According to r2SCAN, an In atom (bonded to 6 O at 2.09 to 2.35 Å) in amorphous-phase InGaZnO4 (quenched, defect-free, sample ID 8) (remark: such values missed their lab check, which had only other elements; a learned potential made the glass) has a QCC C_Q for In-115 of 139 MHz and an asymmetry parameter η of the electric field gradient tensor of 0.45.